Crystal; Space group; Functional; Bulk modulus B_0 [GPa]
CsRb₃Na₂P₂; P3m1; SevenNet-l3i5 (machine-learned potential); 15
Ti₃HfCN₃; I4mm; MACE-MPA-0 (machine-learned potential); 278
MgLaCuP₂; P3m1; HSE06; 79
TaRuCoZn; F4̄3m; HISS; 254
LaLu₂Ga₂; I4/mmm; HSE06; 59
ScGa₂N₃; Imm2; PBEsol; 170
TiVW₆; P4/mmm; PET-MAD-S 1.6 (machine-learned potential); 215
NaAlSnPbO6; R3; PBEsol; 130
MgPb₃SnS₅; R3m; PBEsol; 63
Ti₂WC₂Si; P6₃mc; PET-OMAD-S (machine-learned potential); 204
SrCa₂O₃; P3̄m1; PBEsol; 107
Cu2CdSnTe3S; Cm; PET-OMat-S (machine-learned potential); 47
Ba₂N₂H; C2/c; SevenNet-0 (machine-learned potential); 35
ScHfAu₂; Fm3̄m; PBEsol; 139
GeSc₄STe₆; P3̄m1; rVV10; 34
Hf₂IrSi₂; Immm; HSE06; 198